Simulation summary

[HSE06 on r2SCAN geometries] low-density amorphous InGaZnO4 (5.24 g/cm³), Ga atom (bonded to 4 O; 3.63 Å from the defect) at interstitial H (charge -1; as a hydroxyl; nearest metals In at 2.5 Å, In at 2.7 Å, Zn at 2.8 Å, In at 2.8 Å and In at 3.1 Å) (remark: such values missed their lab check; a learned potential made the glass; metals trap two of the electrons, and in HSE06 such forms are almost never as stable as charge +1; includes a lasting rearrangement of the glass): nuclear quadrupole coupling constant C_Q of ⁷¹Ga = 18.2 MHz